DFT results

[r2SCAN molecular dynamics] GaN [No. 186], knocked-on gallium atom, B4 (wurtzite) structure, knock-on atom with 4 bonds to N, 192-atom box at 0 K, knock-on direction [0.91 -0.22 -0.69 -1], 48° from aiming at a first neighbour, N atom at forward distance 4.5 Å and lateral offset 0.9 Å, one simulation with 29.7 eV initial kinetic energy: PKA displacement at t = 652.6 fs = 4.03 Å